Simulation summary

[r2SCAN meta-GGA] ZrMn2Zn3 (space group P4/mmm), -3% biaxial strain in the (001) plane: lattice constant a = 3.025 angstrom, cell length c = 10.07 angstrom, crystal density = 7.154 g cm⁻³, average nearest-neighbor distance = 2.679 angstrom, min. Zn–1NN distance = 2.629 angstrom, ε⊥ (normal to the (001) plane) = 4.515 %
[HSE06 hybrid DFT] Al₃As₅BIn (space group R3m, #160), strained +1.5% in shear between [11-20] and [1-100]: calculated bandgap = 0.21 eV
[DFT (PBEsol)] AgAu₂CsSe₂ (space group C2/m, #12), 33% unlike-species pairs, C2/m ordering: heat of formation = -0.40 eV/atom
[CAM-B3LYP] BaBiO₆P (space group P312, #149): calculated bandgap = 5.86 eV